With PBE0-D3(BJ) on r²SCAN+rVV10 geometries, we obtain for the reaction P=O + HCl → P(Cl)-OH of one molecule with one P=O bond in phosphosilicate glass with one P to eight Si (modelled as Si32P4O74) (at one 1.45 Å bond picked as typical, with the attacked P bonded to O at 1.45, O at 1.55, O at 1.55 and O at 1.59 Å, and the double bond's O to 1 P) (remark: barely checked against measurements; the glass is a bond-switching model; probably about 0.2 eV too low, to judge by coupled cluster on molecules) a barrier height ΔE‡ relative to the infinitely separated molecule and glass of 1.24 eV and an E_TS − E(lowest state of the molecule beside the bond) of 1.52 eV.

With PBE0-D3(BJ) on r²SCAN+rVV10 geometries, we obtain for the reaction P=O + H2 → P(H)-OH of one molecule with one P=O bond in BPSG with an atomic ratio B:P:Si = 3:2:14 (modeled as Si₂₈B₆P₄O₇₅) (one typical 1.45 Å bond, attacked P center with r_P–O = 1.45/1.57/1.57/1.58 Å, O of P=O coordinated by 1 P) (remark: barely checked against measurements; the glass is a bond-switching model; probably about 0.2 eV too low, to judge by coupled cluster on molecules) a barrier height ΔE‡ relative to the infinitely separated molecule and glass of 2.16 eV and an E_TS − E(lowest state of the molecule beside the bond) of 2.28 eV.

With r²SCAN on r²SCAN+rVV10 geometries, we obtain for the reaction Se-Se + HCl → Se-Cl + H-Se of one molecule with one Se-Se bond in amorphous As2Se3 (at one 2.33 Å bond picked as typical, with the attacked Se bonded to 1 Se and 1 As, and the leaving Se to 1 Se and 1 As at an angle of 108° to the bond) (remark: barely checked against measurements; a learned potential made the glass; probably about 0.2 eV too low, to judge by coupled cluster on molecules; the highest of 2 saddles; a higher saddle may lie on the way) a barrier height ΔE‡ relative to the infinitely separated molecule and glass of 1.33 eV and an E_TS − E(lowest state of the molecule beside the bond) of 1.35 eV.

With r²SCAN on r²SCAN+rVV10 geometries, we obtain for the reaction Si-C + HBr → Si-Br + H-C of one molecule with one Si-C bond in amorphous Si₄₀O₄₀N₁₈C₁₀H₁₄ cell representing SiOCN with 11 at.% H (one representative bond, r = 1.86 Å, attacked atom Si (neighbors O ×2, N ×1, C ×1), leaving atom C (neighbors H ×2, Si ×2, angles to the bond 109°/110°/112°)) (remark: barely checked against measurements; the glass is a bond-switching model; probably about 0.2 eV too low, to judge by coupled cluster on molecules; the highest of 2 saddles; a higher saddle may lie on the way) a barrier height ΔE‡ relative to the infinitely separated molecule and glass of 1.78 eV and an E_TS − E(lowest state of the molecule beside the bond) of 2.06 eV.

Calculations on the reaction Si-N + H2S → Si-SH + H-N of one molecule with one Si-N bond in vitreous Si₂N₂O (3 typical bonds, averaged) with rev-vdW-DF2 on r²SCAN+rVV10 geometries (remark: barely checked against measurements; a learned potential made the glass; probably about 0.2 eV too low, to judge by coupled cluster on molecules; many such bonds gave no path; at some sites the attacked bond doesn't fully break) yield a barrier height ΔE‡ relative to the infinitely separated molecule and glass of 3.82 eV and an E_TS − E(lowest state of the molecule beside the bond) of 2.85 eV.

With r²SCAN+rVV10, we obtain for the reaction Ge-S + NH3 → Ge-NH2 + H-S of one molecule with one Ge-S bond in vitreous GeS₂ (3 typical bonds, averaged) (remark: barely checked against measurements; a learned potential made the glass; probably about 0.2 eV too low, to judge by coupled cluster on molecules; at some sites a higher saddle may lie on the way) a barrier height ΔE‡ relative to the infinitely separated molecule and glass of 1.01 eV.

With rev-vdW-DF2 on r²SCAN+rVV10 geometries, we obtain for the reaction Se-Se + CH3OH → Se-OCH3 + H-Se of one molecule with one Se-Se bond in vitreous GeSe₂ (bond length 2.35 Å at one typical site, Se under attack bonded to 1 Se and 1 Ge, leaving Se to 1 Se and 1 Ge, inclined 97° to the bond) (remark: barely checked against measurements; a learned potential made the glass; probably about 0.2 eV too low, to judge by coupled cluster on molecules; includes a lasting rearrangement of the glass) a barrier height ΔE‡ relative to the infinitely separated molecule and glass of 1.92 eV.

Calculations on the reaction Si-OH + CH3OH → Si-OCH3 + H2O of one molecule with one Si-OH bond in amorphous SiO2 with one OH group to six Si (modelled as Si36O75H6) (at one 1.61 Å bond picked for a low transition state, with the attacked Si bonded to 4 O, and the leaving O to 1 H and 1 Si at an angle of 121° to the bond) with rev-vdW-DF2 on r²SCAN+rVV10 geometries (remark: barely checked against measurements; the glass is a bond-switching model; probably about 0.2 eV too low, to judge by coupled cluster on molecules; the highest of 2 saddles; includes a lasting rearrangement of the glass) yield a barrier height ΔE‡ relative to the infinitely separated molecule and glass of 0.65 eV.

Calculations on the reaction La-O + CH3OH → La-OCH3 + H-O of one molecule with one La-O bond in amorphous LaAlO3 (at one 2.64 Å bond picked as typical, with the attacked La bonded to 7 O, and the leaving O to 2 Al and 1 La at angles of 92° and 113° to the bond) with PBE0-D3(BJ) on r²SCAN+rVV10 geometries (remark: barely checked against measurements; a learned potential made the glass; other bonds change too; probably about 0.2 eV too low, to judge by coupled cluster on molecules; the search is unsure in glasses with a metal; the attacked bond doesn't fully break) yield a barrier height ΔE‡ relative to the infinitely separated molecule and glass of 2.09 eV and an E_TS − E(lowest state of the molecule beside the bond) of 0.46 eV.

Calculations on the reaction Si-C + CH3OH → Si-OCH3 + H-C of one molecule with one Si-C bond in hydrogenated amorphous silicon carbide (a-SiC:H, 42 at.% H, Si₄₀C₄₄H₆₀ cell) (d(Si–C) = 1.89 Å, bond selected for a low-lying product, attacked Si 4-fold coordinated by C, leaving C bonded to 1 H and 3 Si, angles 84°, 113°, 116° to the bond) with rev-vdW-DF2 on r²SCAN+rVV10 geometries (remark: barely checked against measurements; the glass is a bond-switching model; probably about 0.2 eV too low, to judge by coupled cluster on molecules) yield a barrier height ΔE‡ relative to the infinitely separated molecule and glass of 1.72 eV and an E_TS − E(lowest state of the molecule beside the bond) of 1.61 eV.

Calculations on the reaction Si-O + H2 → Si-H + H-O of one molecule with one Si-O bond in amorphous SiO2 of low density (at one 1.62 Å bond picked for a low transition state, with the attacked Si bonded to 4 O, and the leaving O to 2 Si at an angle of 129° to the bond) with rev-vdW-DF2 on r²SCAN+rVV10 geometries (remark: barely checked against measurements; the glass is a bond-switching model; probably about 0.2 eV too low, to judge by coupled cluster on molecules) yield a barrier height ΔE‡ relative to the infinitely separated molecule and glass of 1.96 eV and an E_TS − E(lowest state of the molecule beside the bond) of 2.07 eV.

With HSE06-D3(BJ)//r²SCAN+rVV10 with a ωB97M-V cluster correction, we obtain for the etch step (*N)2(*NH)SiH + HCl(g) → (*N)2(*NH)SiCl + H2(g) (HCl replacing H) on β-Si₃N₄(0001) with NH₂ and NH coverages of 6.0 and 6.0 nm⁻² (simulation box with 1.50 nm² in-plane area) (remark: r2SCAN+rVV10 missed its lab check on barriers; a higher saddle may lie on the way) a barrier height relative to the separated reactants of 0.95 eV and a reverse barrier height measured from the adsorbed product state of 2.04 eV.

Calculations on the reaction Si-C + HCl → Si-Cl + H-C of one molecule with one Si-C bond in SiCO glass without hydrogen (carbon content 9 at.%, represented by Si₄₂C₁₀O₆₄) (minimum from a search over such bonds) with PBE0-D3(BJ) on r²SCAN+rVV10 geometries (remark: barely checked against measurements; the glass is a bond-switching model; probably about 0.2 eV too low, to judge by coupled cluster on molecules) yield a barrier height ΔE‡ relative to the infinitely separated molecule and glass of 1.20 eV.

With RPBE//r²SCAN+rVV10, we obtain for the reaction C2H2(g) → C2H2* (addition to dangling bonds; one C atom bonds to each site) at two neighbouring rebonded atoms at a step's foot (bare Si and bare Si) on clean Si(001)-2×1 with rebonded SB steps (4.73 nm² cell) (remark: r2SCAN+rVV10 missed its lab check on barriers; a barrierless path may exist; a higher saddle may lie on the way; a lower path may exist; the saddle may be that of another motion; the steps were kept buckled, though a level form with spins is lower in some methods) a transition state energy with respect to the isolated reactants of -0.30 eV.

Calculations on the reaction Ge-Se + HF → Ge-F + H-Se of one molecule with one Ge-Se bond in vitreous GeSe (single representative bond, d(Ge–Se) = 2.4 Å, ∠Ge–Se–Ge = 96°, attacked Ge bonded to 2 Se + 2 Ge, leaving Se to 2 Ge) with r²SCAN on r²SCAN+rVV10 geometries (remark: barely checked against measurements; a learned potential made the glass; probably about 0.2 eV too low, to judge by coupled cluster on molecules; the attacked bond doesn't fully break) yield a barrier height ΔE‡ relative to the infinitely separated molecule and glass of 1.19 eV and an E_TS − E(lowest state of the molecule beside the bond) of 1.43 eV.

Calculations on the etch step SF6(g) → 2 F (each on 2 Ru) + SF4 (on 1 Ru), where the SF4 is held only through its F, with no bond from its S to the surface (SF6 breaking its S-F bond) on bare ruthenium (101̄0) facet (periodic surface cell, 0.92 nm² in area) with r²SCAN+rVV10 (remark: not checked against measurements; r2SCAN+rVV10's magnetism here may be an artefact) yield a TS energy relative to separated reactants of -0.20 eV and an activation barrier in the reverse direction of 3.08 eV.